Calculated properties

According to N12, Mo substituting for P (site 2 of 2) in CaP2N4 (Cc) (1 in 8) (remark: doubtful: differences from other cells or methods may come from unequal k-meshes, smearings or other settings) has a maximum site-projected spin moment of 0.642 μ_B.

According to HSEsol, an isolated sheet of TiSnPtS₆ (#146) (thickness of 2 layers) (remark: doubtful: the cells may differ in a second way, such as a distortion that only some of them made, so their differences needn't come from the stated change) has a valence band maximum below the vacuum level of 7.10 eV.

At the PBEsol level, the (101) surface of scheelite-type ScVO4 (I41/a) (4.4 Å film) shows a surface energy γ of 0.51 J m⁻².

At the PBEsol level, a neutral vacancy on the B sublattice (VB) in MnCo₃B₂ (#42) (36-atom supercell, elemental reference states) shows a ΔE_f of 1.46 eV.

At the PBEsol level, Cd substituting for Ga (CdGa) in SrMgZnGa₂ (#119) (substituted fraction x = 1/10) shows a N(E) within ~0.4 eV of E_F of 0.442 states/eV per atom.

According to HSE06, magnesium selenide (#217) has a calculated E_gap of 3.69 eV. Experimentally, MgSe (zinc blende, F-43m) has a band gap of 4.05 eV (300 K).

At the HSE06 level, LiLuSeS (#1) shows an average nearest-neighbor distance around Se (CN = 6) of 2.787 Å.

At the HSE06 level, Ti₄C₂GeSn (#187) (remark: doubtful: it includes the strain energy of another functional's geometry) shows a formation energy per atom of -0.88 eV/atom.

According to EV93, the Fr₂NiCl₆(110) surface (#225) (3.6 Å thick) has a calculated smallest direct gap of 1.137 eV.

At the SCAN+rVV10 level, a neutral S-on-Te antisite (STe) (site 1 of 4) in MgHg₄STe₄ (#44) (cell size N_atoms = 50) shows a calculated energy gap between occupied and unoccupied states of 0.000 eV.

According to rVV10, Nb substituting for Se (NbSe) in 2H beta-gallium selenide (substituted fraction x = 1/16) has a total spin magnetic moment of the cell of 1 μ_B and a maximum site-projected spin moment of 0.721 μ_B.

According to GAM, the Rb₂P₂MnS₆(010) surface (#14) (6.1 Å thick) has a maximum site-projected spin moment of 4.477 μ_B.